DFT results

| formula | case | functional | remark | result |
|---|---|---|---|---|
| Cl/Si(100)-(2×1) with Cl-Si-Si-Cl dimers | etch step (*O)(*Si)(*SiCl)SiCl + HCl(g) → (*O)(*SiCl)SiCl2 + *SiH (HCl breaking the Si-Si back bond; O inserted in one of its back bonds), supercell cross-section 1.18 nm² | transition-state theory on HSE06-D3(BJ)//r2SCAN+rVV10 | r2SCAN+rVV10 missed its lab check on barriers; a lower path may exist | log10 of the reaction rate per free site in s⁻¹ from the gas phase at 1 Torr and 25 °C -27.7; log10 of the reaction rate per free site in s⁻¹ from the gas phase at 1 Torr and 250 °C -14.4; log10 of the reaction rate per free site in s⁻¹ from the gas phase at 1 Torr and 600 °C -7.2; log10 of the rate constant in s⁻¹ for reaction from the adsorbed state at 25 °C -21.8; log10 of the rate constant in s⁻¹ for reaction from the adsorbed state at 250 °C -7.7 |
| α-cristobalite SiO2(101) surface with 4.9 single silanols/nm² | etch step (*O)SiF3 + H2(g) → *OH + SiHF3(g) (H2 breaking the last Si-O back bond; once the site has reacted with 2 HF), supercell cross-section 1.63 nm² | transition-state theory on HSE06-D3(BJ)//r2SCAN+rVV10 with a CCSD(T) cluster correction | r2SCAN+rVV10 missed its lab check on barriers | log10 of the reaction rate per free site in s⁻¹ from the gas phase at 1 Torr and 25 °C -41.4; log10 of the reaction rate per free site in s⁻¹ from the gas phase at 1 Torr and 250 °C -22.7; log10 of the reaction rate per free site in s⁻¹ from the gas phase at 1 Torr and 600 °C -12.8 |